DFT results

1. Si(100)-(2×1) with every dimer capped by one OH and one H, the OH groups aligned on one side of the row, Cl atom (bonded to Sn; Cl-Sn 2.34 Å) of intact adsorbed SnCl4, adsorbed at an areal density of 0.85/nm²: PBEsol ΔSCF on r2SCAN+rVV10 geometries (remark: its lab check passed, but had no case like this; the surface is metastable, as it has a lower form; at best metastable, as a reacted form is lower; less sure, as electrons probably drifted into a level that the hole pulls down) core-level Cl 2p3/2 binding energy (from the vacuum level of the adsorbate-free surface, calibrated to one measured line) 203.36 eV